Calculated properties

Crystal	Symmetry	Case	Functional	Remark	Result	observed
hcp Cd	P63/mmc	(10-10) surface, 7.6 Å film	DFT-PBEsol	-	vacuum work function 4.23 eV	Cd (hcp (A3), P63/mmc): work function = 3.92 eV (thermionic)
ZnSiBi2	R3m	(11-20) surface, 9.0 Å film	r²SCAN+SOC	doubtful: it includes the strain energy of another functional's geometry	surface energy 0.38 J m-2	-
rhombohedral ZnPO3	R3, no. 146	-	PBE+D3	-	electron band mass 1.35 mₑ	-
tetragonal ZrGeO4 (zirconium germanate)	I-4m2, no. 119	(100) slab, 7.7 Å film	DFT-PBEsol	-	valence band maximum below the vacuum level 6.65 eV	-
Co3Cu2	Immm	(001) surface, 12.6 Å film	vdW-DF-cx	-	vacuum work function 4.30 eV	-
monoclinic ordered AlP0.4As0.6	Cm, no. 8	-	DFT-PBE	-	a-axis lattice constant 6.906 angstrom; b 3.988 angstrom; lattice constant c 16.44 angstrom	-
trigonal ScAgGe	P31m, no. 157	Sc_i^× center, 27-atom cell	DFT-r2SCAN	doubtful: a label or description may not fit the structure that was computed	maximum host-atom displacement 3.103 angstrom	-
rhombohedral Li2NbSbO6	R3, no. 146	V_Nb^× center, 40-atom cell	DFT-PBE	-	average outward movement of the atoms coordinating the defect site 0.157 angstrom; maximum host-atom displacement 0.428 angstrom	-
orthorhombic HfZr3CN3	Amm2, no. 38	-	DFT-PBEsol	-	a-axis lattice constant 3.229 angstrom; b 6.463 angstrom; lattice constant c 9.150 angstrom	-
TiSn2Se6	-	sheet	DFT-PBE	-	vacuum work function 5.63 eV	-
trigonal ordered Hf0.75Ti0.25S2	P-3m1, no. 164	two-dimensional crystal, 3 layers	DFT-HSE06	-	calculated VBM–CBM gap 1.40 eV	-
cubic Pt (platinum)	Fm-3m, no. 225	-	AM05	doubtful	electronic DOS in a window of about ±0.4 eV centered on the Fermi energy 1.556 states/eV per atom	-
tetragonal ordered Ge0.5Si0.5O2 (110)	I4_1md, no. 109	6.5 Å film	CHGNet 0.3.0 (machine-learned potential)	-	surface energy 0.68 J m-2	-
tetragonal CoSn2 (cobalt distannide)	I4/mcm, no. 140	(101) slab, 10.2 Å film	DFT-PBE	-	vacuum work function 4.32 eV	-
LiCuClBr	P3m1	-	DFT-PBE	-	electron band mass 0.31 mₑ	-
Au (gold)	-	(111) thin film, about 12 Å thick, with Ni for the outermost Au	DFT-PBEsol	-	magnetic moment 0.28 μB per atom	-
monoclinic Na2CuF4	P2_1/c, no. 14	-	revPBE	-	largest local spin magnetic moment μ_spin 0.717 μ_B	-
rhombohedral ZnGeAs2 (zinc germanium arsenide)	R3m, no. 160	(11-20) slab, 6.0 Å film	DFT-PBE	doubtful: it includes the strain energy of another functional's geometry	surface energy 0.51 J m-2	-
orthorhombic PbSnSTe (100)	Pmmn, no. 59	8.7 Å film	DFT-r2SCAN	-	surface energy 0.20 J m-2	-
orthorhombic IrPtGeSi (100)	Pmn2_1, no. 31	7.2 Å film	DFT-r2SCAN	-	surface energy 1.79 J m-2	-
Ti3W2Si3	P63/mcm	-	PW91	doubtful: the average over energy may be far from the value at the Fermi level itself, and can even change the other way	electronic DOS in a window of about ±0.4 eV centered on the Fermi energy 0.689 states/eV per atom	-
tetragonal LiFeAs (lithium iron arsenide)	P4/nmm, no. 129	(100) slab, 7.6 Å film	DFT-PBE	-	magnetic moment 0.57 μB per atom	-
6R-calcium digermanide	-	V_Ca^× center, 24-atom cell, Ca-rich	DFT-r2SCAN	doubtful	defect formation enthalpy ΔHf 2.72 eV	-
LuNbO4	P2/c	-	DFT-PBEsol	-	directional harmonic mean hole mass ⟨1/mh*⟩⁻¹ 1.666 mₑ	-
monoclinic ordered AlAs0.875Sb0.125	C2, no. 5	Zn_Al center (site 2 of 4), 1 in 16	DFT-r2SCAN	-	a-axis lattice constant 12.80 angstrom; b 5.739 angstrom; lattice constant c 11.48 angstrom; avg. dopant–NN distance (4 neighbors) 2.491 angstrom; lattice volume change on a per-atom basis -0.159 %	-
tetragonal Ti2Mo2CN	I-4m2, no. 119	V_Mo^× center, 30-atom cell, from the pure elements	DFT-PBE	doubtful: it includes the strain energy of another functional's geometry	defect formation enthalpy ΔHf 2.13 eV	-
ReMoW2S8	-	two-dimensional crystal	r²SCAN+SOC	-	electronic DOS in a window of about ±0.4 eV centered on the Fermi energy 0.242 states/eV per atom	-
tetragonal LaAgOS (lanthanum silver oxysulfide)	P4/nmm, no. 129	(100) slab, 4.1 Å film	DFT-PBE	-	surface energy 0.62 J m-2	-
trigonal NbSiC2	P3m1, no. 156	V_Nb^× center (site 1 of 3), 48-atom cell	DFT-PBEsol	-	electronic DOS in a window of about ±0.4 eV centered on the Fermi energy 0.359 states/eV per atom	-
orthorhombic Ti3CoPd2Ge3 (010)	Amm2, no. 38	22.9 Å film	WC	-	vacuum work function 3.71 eV	-
trigonal Sn2GeSeTe2	P3m1, no. 156	-	HSE06@PBE	doubtful: the step to a band edge, which was taken from another method's bands, may not hold here	calculated Eg^dir 0.196 eV	-
cubic aluminum nitride (110)	F-43m, no. 216	15.5 Å film	DFT-r2SCAN	-	mean distance to the closest neighbouring atom 1.861 angstrom; vertical distance between the film's topmost and bottommost nuclei 13.86 angstrom; shortest nearest-neighbor distance 1.779 angstrom	-